DFT results

Crystal	Symmetry	System	Method	Result
In2AlPSb2	I-4m2	-	PET-OMAD-S (machine-learned potential)	VRH shear modulus G 24.66 GPa; Young's modulus (Voigt–Reuss–Hill average) 63.62 GPa; elastic stiffness constant C11 89.53 GPa; elastic stiffness constant C12 22.70 GPa; elastic stiffness constant C13 39.57 GPa; elastic stiffness constant C33 72.28 GPa
osmium(IV) sulfide	Pnnm	-	PET-OMAD-S (machine-learned potential)	VRH shear modulus G 116.6 GPa; Young's modulus (Voigt–Reuss–Hill average) 284.7 GPa; Hill-averaged Poisson ratio 0.220; longitudinal sound speed in the polycrystalline material 5.934 km s⁻¹; S-wave velocity of the polycrystalline material 3.554 km s⁻¹; elastic Debye temperature θD 472.1 K
zinc-blende BeSe	F-43m	at 4 GPa	PBEsol	VRH shear modulus G 56.79 GPa; Young's modulus (Voigt–Reuss–Hill average) 142.1 GPa; elastic stiffness constant C11 148.2 GPa; elastic stiffness constant C12 68.78 GPa; elastic stiffness constant C44 72.20 GPa
CoCuAl₃	P3m1	-	PET-OMat-S (machine-learned potential)	VRH shear modulus G 76.54 GPa; Young's modulus (Voigt–Reuss–Hill average) 189.2 GPa; elastic stiffness constant C11 214.6 GPa; elastic stiffness constant C12 79.16 GPa; elastic stiffness constant C13 57.48 GPa; elastic stiffness constant C33 259.9 GPa